Formula; System; Method; E_k of SiH3 normal to the surface (t = 10.43 fs) [eV]; E_k of SiH3 normal to the surface (t = 23.01 fs) [eV]; E_k of SiH3 normal to the surface (t = 38.41 fs) [eV]; E_k of SiH3 normal to the surface (t = 62.61 fs) [eV]; E_k of SiH3 normal to the surface (t = 97.7 fs) [eV]; E_k of SiH3 normal to the surface (t = 147.89 fs) [eV]
Si(100)-(2×1), with one H on each dimer atom, then modified (added HCl: 5.1 per nm²); recoil ejection of SiH3 from the surface, kick along the outward normal to the group SiH3 as a whole, which has 1 Si-Si bond to the surface and whose Si lies 2.39 Å below the highest atom, 1.18 nm² cell at 0 K, one trajectory after a recoil of 4.047 eV; r²SCAN molecular dynamics; 3.33; 2.17; 1.20; 0.48; 0.19; 0.15